Simulation summary

compound	system	functional	remark	stable charge across the gap of Si0.25Ge0.75 [e]
a regular Si-Si bond near the interface of SiO2 on relaxed Si0.25Ge0.75(001)	1.3 Å into the Si0.25Ge0.75 from interface 2, at a site bonded to 1 Ge + 2 O + 1 Si	HSE06	one site in one model; shallow levels aren't counted	0.00